Calculated properties

substitutional Ti on the Hf site in amorphous Hf₄₁Si₁₁N₄₈ (averaged over sites) was studied in PBEsol on r²SCAN geometries (remark: not checked against measurements; a learned potential made the glass; sites were chosen for an easy hop of the host's atom), where its solute–vacancy binding energy for an adjacent Hf vacancy (positive = attraction) equals -0.26 eV, its barrier to jump into a neighbouring Hf vacancy equals 1.15 eV and its Ea(vacancy hop) − Ea(Hf self-hop), from barrier difference minus vacancy binding equals -0.36 eV.